Task: estimate the r2SCAN meta-GGA result for Ca<sub>6</sub>MoWO<sub>12</sub> (R-3, #148) (uniaxial strain ∥ [11-20]: +3%).
Answer: energy relative to the unstrained cell 5.641 meV/atom and uniaxial stress, positive in tension 4.464 GPa

Task: estimate the SevenNet-0+D3(BJ) (machine-learned potential) result for Pb<sub>2</sub>AlTaO<sub>6</sub> (Fm-3m, #225).
Answer: longitudinal speed of sound in a polycrystal 5.545 km/s, transverse speed of sound in a polycrystal 2.972 km/s and elastic Debye temperature 429.4 K

Task: estimate the SevenNet-0+D3(BJ) (machine-learned potential) result for In<sub>2</sub>Ga<sub>3</sub>P<sub>5</sub> (Cm, #8) (uniaxial strain ∥ [010]: +1.2%).
Answer: energy relative to the unstrained cell 0.747 meV/atom and uniaxial stress, positive in tension 0.904 GPa

Q: What does PET-OMat-S (machine-learned potential) give for Sm<sub>2</sub>NiSnO<sub>6</sub> (P4/mmm, #123)?
A: The volume is 12.7 Å³ per atom.

Task: estimate the DFT (PBEsol) result for Mg7Se5Te2 (R3m) (+2% uniaxial strain along [11-20], other dimensions held).
Answer: hole mass (harmonic mean over directions) 0.514 m_e, energy relative to the unstrained cell 2.227 meV/atom and uniaxial stress, positive in tension 1.296 GPa

Task: estimate the r2SCAN meta-GGA result for Mg2SiGeO6 (P1) (+0.75% uniaxial strain along [001]).
Answer: energy relative to the unstrained cell 0.260 meV/atom and uniaxial stress, positive in tension 0.680 GPa

Q: What does DFT (PBEsol) give for TiWCo<sub>5</sub>RhAl<sub>4</sub> (Pmmm, #47)?
A: The formation energy is -0.44 eV per atom.

Task: estimate the DFT (PBEsol) result for MnPdP (P-62m, #189) (remark: not the ground state).
Answer: bulk modulus 119 GPa

Q: What does r2SCAN meta-GGA give for YbPt<sub>5</sub> (Cm, #8) ((001)-plane biaxial strain: +1%)?
A: The density of states within about 0.2 eV of the Fermi level is 0.784 states/eV per atom.

Task: estimate the MACE-MPA-0 (machine-learned potential) result for Cu<sub>2</sub>Ni (Cmcm, #63).
Answer: formation energy 0.02 eV per atom

Q: What does BEEF-vdW give for TaW<sub>2</sub>Co (Fm-3m, #225) (remark: not the ground state)?
A: The volume is 15.5 Å³ per atom.

Task: estimate the r2SCAN meta-GGA result for Zr<sub>2</sub>Te (P6<sub>3</sub>/mmc, #194).
Answer: density 6.986 g/cm³, mean distance to the nearest neighbour 2.950 Å, lattice constant a 3.618 Å, lattice constant c 13.00 Å and mean distance from the Zr site to its 6 nearest neighbours 3.041 Å

Task: estimate the BEEF-vdW result for Sb<sub>3</sub>GaPAs<sub>3</sub> (Cm, #8) (in the In<sub>3</sub>GaPAs<sub>3</sub> lattice).
Answer: density of states within about 0.2 eV of the Fermi level 0.415 states/eV per atom

Task: estimate the MN15-L result for VAu<sub>3</sub> (P6<sub>3</sub>/mmc, #194).
Answer: magnetic moment 0.00 μB per atom

Task: estimate the DFT (PBEsol) result for V<sub>2</sub>CrIr<sub>9</sub> (P4/mmm, #123) (remark: doubtful: two programs disagree under PBEsol).
Answer: magnetic moment 0.10 μB per atom

Q: What does r2SCAN meta-GGA give for CmO<sub>2</sub> (Fm-3m, #225) ((111)-plane biaxial strain: -0.5%)?
A: The volume is 13.1 Å³ per atom.

Q: What does PET-OMAD-S (machine-learned potential) give for HgZn<sub>2</sub>Te<sub>3</sub> (Imm2, #44)?
A: The lowest optical phonon at the zone centre (negative if imaginary) is 29.23 cm⁻¹.

Task: estimate the HSE12 result for PdRh<sub>3</sub>Ni<sub>4</sub>As<sub>2</sub>P<sub>2</sub> (Amm2, #38).
Answer: computed band gap 0.00 eV

Task: estimate the HSE06 hybrid DFT result for TaV<sub>6</sub> (I4/mmm, #139).
Answer: density of states within about 0.2 eV of the Fermi level 1.179 states/eV per atom

Task: estimate the r2SCAN meta-GGA result for CaMg<sub>2</sub>Co (Cmcm, #63) (in the CaMg<sub>2</sub>Ir lattice).
Answer: density of states within about 0.2 eV of the Fermi level 0.692 states/eV per atom

Task: estimate the r2SCAN+D3(BJ) result for TiPtO<sub>4</sub> (Imm2, #44).
Answer: median energy of the optical transitions 4.862 eV

Q: What does r2SCAN meta-GGA give for pyrochlore Y<sub>2</sub>Ru<sub>2</sub>O<sub>7</sub> ((001)-plane biaxial strain: -3%) (remark: doubtful)?
A: The energy relative to the unstrained cell is 25.41 meV/atom.

Q: What does DFT-LDA give for Re<sub>8</sub>Ge (I4/mmm, #139)?
A: The computed band gap is 0.00 eV.

Task: estimate the DFT (PBEsol) result for MgHgS<sub>2</sub> (Cm, #8) ((001)-plane biaxial strain: +1%).
Answer: volume 24.0 Å³ per atom